1. tetragonal HfTa$_3$Mn$_4$ (P4/mmm): DFT-r2SCAN first-neighbor distance r(Ta–Mn) 2.61 Å, first-neighbor distance r(Hf–Mn) 2.72 Å
2. monoclinic YNpBr$_6$ (C2): r2SCAN+rVV10 computed smallest direct band-gap energy E$_g$,dir 1.87 eV, computed E$_g$^SOC 1.65 eV